Simulation summary

a 6-layer stack of WSe2 in AbA BcB AbA CaC BcB CaC stacking, sites lettered from the bottom, anions in capitals
functional: HSE06 on r2SCAN+rVV10 geometries
remark: not checked against measurements
computed band gap: 1.58 eV

ordered Hf0.5Zr0.5O2 [#7], vacancy-vacancy pair (V_O–V_O), O sites coordinated by 2 Hf + 1 Zr (mean bond 2.11 Å) and by 2 Hf + 2 Zr (mean bond 2.19 Å), magnetic moment 1 μB for q = -1 and 0 μB for q = -2, q = -1 in its metastable geometry
functional: HISS
remark: one charge is never the lowest (negative U); such values missed their lab check
relaxation energy (charge -1, from the geometry of charge -2): 0.78 eV
Huang Rhys factor (charge -1, from the geometry of charge -2): 29
effective phonon energy (charge -1, along the -1/-2 configuration coordinate): 20 meV
relaxation energy (charge -2, from the geometry of charge -1): 0.80 eV
Huang Rhys factor (charge -2, from the geometry of charge -1): 29
effective phonon energy (charge -2, along the -1/-2 configuration coordinate): 20 meV

wurtzite ZnO, vacancy-Ga pair (V_Zn–Ga_Zn), net spin moment: 1 μB for charge 0, 0 μB for charge -1
functional: HSE
remark: from an extrapolated curve; such barriers missed their lab check, and real ones can be far lower
classical capture barrier from the configuration-coordinate curves (hole capture at charge -1): 0.05 eV

one absorbed water molecule (undissociated or split into a hydroxyl pair) in amorphous InGaZnO4 at a reduced mass density of 5.53 g/cm³, charge 0, as two hydroxyls, with O bonded to Zn at 1.96 Å, Zn at 2.00 Å, Zn at 2.02 Å, and O bonded to Zn at 2.00 Å, In at 2.11 Å
functional: r²SCAN
remark: a learned potential made the glass
highest harmonic wavenumber of the defect's atoms, with the host held: 3759 cm-1
mean Bader charge of that O: -1.26 e

interstitial H near the interface of pseudomorphic Al0.5Ga0.5N on GaN(0001), 5.1 Å into the GaN from interface 2, the N face, (000-1), of GaN against Al0.5Ga0.5N, bonded to 1 N at charge +1, bonded to 3 Ga at charge -1
functional: HSE
remark: one site in one model; a metastable level; this method missed its lab check
transition level above valence band of GaN (0/-1): 2.02 eV
transition level below conduction band of GaN (0/-1): 1.20 eV
transition level above valence band of Al0.5Ga0.5N (0/-1): 2.26 eV
transition level below conduction band of Al0.5Ga0.5N (0/-1): 1.89 eV

H-decorated V_O near the interface between Al2O3 and In0.5Ga0.5As(110), a-Al2O3 region, distance d = 0.3 Å from interface 1, Al2O3 on the top In0.5Ga0.5As(110) face
functional: r²SCAN
remark: one site in one model; shallow levels aren't counted; the passivant doesn't stay bonded at the defect; includes a wider rearrangement of the stack; its depth differs with its charge
stable charge across the gap of In0.5Ga0.5As: 1 e

transition state for the insertion reaction WF6 + GeH2 → W(GeH2F)F5 in the gas phase, singlet pathway, elementary step 1 of 2
functional: ωB97X-D3(BJ)
magnitude of the imaginary frequency: 133 cm-1
total Hirshfeld charge on the first reactant's atoms: 0.06 e

AlN(10-10) surface with one terminal Al-F bond per top-layer Al and one terminal N-H bond per top-layer N, etch step *Al + *NH2 + HF(g) → *Al-F + NH3(g) (HF turning NH2 into NH3; once the site has reacted with 1 HF), computational cell spanning 0.93 nm² in the surface plane
functional: r2SCAN+rVV10
zero-point correction to the adsorption energy before reaction: 0.08 eV
zero-point correction to the reaction energy (from the separated reactants to the separated products): -0.01 eV

interstitial oxygen in amorphous gallium zinc oxide (Ga:Zn = 1:2)
functional: DD-PBE0
remark: a learned potential made the glass; not checked against measurements; it may sooner change its charge at most sites; a lower hop is often missed
standard deviation over sites of the lowest single-hop barrier (charge 0, the O-O bond passes to another pair of O): 0.36 eV

H diffusion into the Si-terminated Mo3Si(110) surface, 10.3 at./nm² of adsorbed H (7 per simulation cell), weakest-bound atom migrating from the shallower (≤ 2.15 Å) to the deeper (2.15–4.3 Å) subsurface region, most stable site in each, others as surface spectators
functional: rev-vdW-DF2
remark: not checked against measurements
overall barrier (without zero-point energy): 0.79 eV
zero-point correction to the barrier: -0.02 eV
rate prefactor (300 °C): 1.1e+13 s⁻¹

MgO [#225], Pd at the Mg position (Pd_Mg), net spin moment: 2 μB for charge 0, 1 μB for charge -1
functional: HISS
remark: such values missed their lab check
emission width at 0 K (electron capture at charge 0): 0.74 eV
emission width at 0 K (hole capture at charge -1): 0.72 eV

amorphous InGaZnO_x (In/Ga/Zn molar ratio 3/2/1), In atom (bonded to 5 O; to 6 O without the defect; 2.26 Å from the defect) at an O vacancy (charge +2; the missing O was bonded to 2 In, 1 Ga and 1 Zn; nearest metals In at 2.3 Å, In at 2.3 Å, Ga at 2.3 Å, Zn at 2.4 Å and Ga at 3.6 Å)
functional: HSE06 on r2SCAN geometries
remark: such values missed their lab check, which had only other elements; a learned potential made the glass; includes a lasting rearrangement of the glass
quadrupole coupling C_Q of ¹¹⁵In: -311 MHz